SevenNet-l3i5 (machine-learned potential) run on SrHfO3 (space group Imma) finished: structural energy difference relative to the I4/mcm form = -4.38 meV/atom
DFT-PBE run on InS (indium sulfide) (space group P6_3mc) (remark: doubtful: it includes the strain energy of another functional's geometry) finished: structural energy difference relative to the I4/mcm form = 142.1 meV/atom
DFT-PBEsol run on rhombohedral LaAlO3 (space group R-3c) finished: structural energy difference relative to the I4/mcm form = -0.19 meV/atom
PET-OMat-S (machine-learned potential) run on TlSe (thallium selenide) (space group F-43m) finished: structural energy difference relative to the I4/mcm form = 97.89 meV/atom
DFT-PBE run on cubic perovskite LaScO3 finished: structural energy difference relative to the I4/mcm form = 147.1 meV/atom